Calculated properties

crystal & space group & functional & remark & result \\
\hline
Ga$_{2}$HfO$_{5}$ & No. 9 & r²SCAN & - & density 7.91 g/cm3; E$_{compound}$ − E$_{competing}$ phases 39 meV atom⁻¹; cohesive energy per atom 5.97 eV/atom \\
Ni$_{3}$Si$_{4}$O$_{12}$ & No. 2 & r2SCAN+U+rVV10 & - & E$_{form}$ -2.32 eV/atom \\
Ca$_{2}$Pd$_{2}$O$_{5}$ & No. 14 & r²SCAN & - & density 5.61 g/cm3; E$_{compound}$ − E$_{competing}$ phases 13 meV atom⁻¹; cohesive energy per atom 4.76 eV/atom \\
TbTiTaN$_{4}$ & No. 36 & r²SCAN & 4f levels left out & theoretical band gap E$_{g}$ 0.00 eV \\
Hf$_{6}$Nb$_{2}$Mn$_{11}$ & No. 187 & r²SCAN & - & E$_{form}$ -0.14 eV/atom \\
Cu4HfO4 & P4/mmm & r²SCAN & - & E$_{form}$ -1.35 eV/atom \\
Co$_{3}$Pt$_{4}$Sb & No. 139 & r²SCAN & - & density 15.33 g/cm3; E$_{compound}$ − E$_{competing}$ phases 111 meV atom⁻¹; cohesive energy per atom 5.03 eV/atom; density of states at the Fermi level 0.53 per eV per atom \\
Ba$_{4}$SnC$_{3}$ & No. 11 & HSE06 & - & theoretical direct gap E$_{g}$^dir 0.20 eV \\